Calculations on Ge2Si7C (R3m) with r²SCAN yield an electronic density of states near the Fermi level (within about 0.2 eV) of 0.037 states/eV per atom. Calculations on Sc2MgSiSe6 (R-3) with mBJ (remark: doubtful) yield an effective mass of electrons of 0.96 m_0. Calculations on Sn2PbS3 (P-3m1) (uniaxial strain ∥ [1-100]: -0.75%) with r²SCAN yield an average volume per atom of 25.2 Å^3/atom. With MACE-MPA-0+D3(BJ) (machine-learned potential), we obtain for Bi3Se3O2 (I4/mmm) an average volume per atom of 22.5 Å^3/atom. Calculations on MnCaBaO4 (I4mm) with PBEsol (remark: doubtful) yield an effective mass of electrons of 0.40 m_0. With HSE06+D3(BJ), we obtain for Sn2TaZrS8 (P2/m) (+2.4% biaxial strain parallel to (100)) a calculated band gap of 0.00 eV. With rVV10, we obtain for PdNiPt2O8 (P-1) (remark: doubtful) a hole effective mass (harmonic mean over directions) of 1.893 m_0. Calculations on SnAgSb (P3m1) with RPA@r2SCAN (remark: doubtful: it includes the strain energy of another functional's geometry) yield a formation energy per atom of 0.15 eV per atom.